At the HSE06+D3(BJ) level, TaMo₃Se₆Te₂ [#187] shows a calculated E_g of 0.0 eV.
At the HSE06 level, FrCrTe₂ [#166] (constrained to the FrCrSe₂ lattice) shows a calculated E_g of 0.8 eV.